Simulation summary

HSE06 on r²SCAN geometries run on a-InGaO (In:Ga = 1:2), In atom (with a share of the trapped electrons; neighbours O at 2.17, 2.29, 2.31 and 2.34 Å; nearest metal Ga at 2.60 Å; 3.25 Å from the defect) at interstitial H (charge -1; as a hydroxyl; nearest metals Ga at 2.4 Å, Ga at 2.5 Å, Ga at 2.6 Å, Ga at 2.6 Å and In at 2.8 Å) (remark: such values missed their lab check, which had only other elements; a learned potential made the glass; metals trap two of the electrons, and in HSE06 such forms are almost never as stable as charge +1; includes a lasting rearrangement of the glass) finished: nuclear quadrupole interaction constant C_Q(¹¹⁵In) = -340 MHz, quadrupolar asymmetry = 0.83
DFT-r2SCAN run on amorphous In-Zn oxide (In:Zn = 1:3), O atom (bonded to 1 In and 3 Zn; 2.81 Å from the defect) at an O vacancy holding one H (charge -1; as H on metal; the missing O was bonded to 2 In and 2 Zn; nearest metals Zn at 1.9 Å, In at 1.9 Å, Zn at 2.1 Å, In at 2.4 Å and Zn at 2.7 Å) (remark: not checked against measurements; a learned potential made the glass; it may ionize in a larger cell; metals trap two of the electrons, and in HSE06 such forms are almost never as stable as charge +1; without the cell's charged background, about 0.2 eV higher per unit of positive charge; with the core hole its sign may differ) finished: initial-state O 1s core-level binding energy shift relative to the O average in the defect-free film = 0.17 eV, O 1s binding energy shift without final-state effects, relative to the same atom in the absence of the defect = -0.01 eV
optB88-vdW//rev-vdW-DF2 run on reaction acac* → CH3C(CH)O* + CH3CO* on Ir(100), acac: acetylacetonate (remark: the same calculation in rev-vdW-DF2 missed its lab check) finished: forward activation barrier from the adsorbed reactant = 0.41 eV
optB88-vdW//rev-vdW-DF2 run on the reaction MoCp2Cl2(g) + 10/9 O3(g) → Mo(s) + 4/3 CpH(g) + 10/3 CO(g) + 2 HCl(g) (remark: this method missed its lab check, putting depositions too far uphill) finished: reaction energy (electronic) = -3.34 eV, ΔG_rxn (200 °C, each gas at 1 bar) = -7.25 eV, ΔG_rxn (300 °C, each gas at 1 bar) = -7.97 eV, ΔG_rxn (400 °C, each gas at 1 bar) = -8.69 eV
rev-vdW-DF2 run on conversion of adsorbed SiH4 to adsorbed SiH3 plus adsorbed hydrogen on Rh(111) covered beforehand by 1.3 hfac per nm², 1.57 nm² cell, hfac: hexafluoroacetylacetonate (remark: not checked against measurements; an adsorbed state may be short-lived; only a state on top of the layer, and a chemisorbed one may have been missed; it may split as it lands) finished: reaction energy relative to isolated adsorbed species, without coadsorbate interactions = -2.75 eV
r²SCAN ΔSCF on r²SCAN+rVV10 geometries run on hydroxylated monoclinic ZrO2(-111), with 4.5 bridging OH per nm², Al atom (bonded to 2 C and Cl, and to 2 O of the surface) of intact adsorbed AlMe2Cl, coverage 0.75 per nm² (remark: its lab check passed, but had no case like this; partly dissociated, with a bond stretched by over 18%; its calibration, in a metal, may not carry over; a bond of the surface opens) finished: Al 2p3/2 binding energy (referenced to the vacuum level of the adsorbate-free surface, calibrated to one measured line) = 77.74 eV
r²SCAN molecular dynamics run on (100)-oriented Ge slab with a 2×1 reconstruction and every dimer atom singly terminated by Cl, one impact of a neutral 25 eV Ar atom, at normal incidence onto a 0 K slab, aimed 0.1 Å from the highest Ge, flight line 0.70 Å from Cl (2.0 Å above the top) and 0.10 Å from Ge (at the top), depth below the top host atom, heights above it negative (remark: one trajectory, not a mean) finished: substrate kinetic energy E_k at 41.6 fs = 17.92 eV, substrate kinetic energy E_k at 57 fs = 17.41 eV, substrate kinetic energy E_k at 92.3 fs = 15.25 eV, substrate kinetic energy E_k at 128.6 fs = 9.49 eV, substrate kinetic energy E_k at 209.6 fs = 6.93 eV, substrate kinetic energy E_k at 251.6 fs = 7.13 eV
r²SCAN+rVV10 run on β-Si3N4(0001) with 6.0 Cl and 6.0 NH per nm², etch step (*N)2(*NH)SiCl + H2O(g) → (*N)(*NH)SiCl(OH) + *NH (H2O breaking the Si-N back bond (to *N)), 1.50 nm² cell (remark: charges from the smooth valence density) finished: Bader charge summed over all atoms from the incoming gas in the adsorbed-product configuration = -0.33 e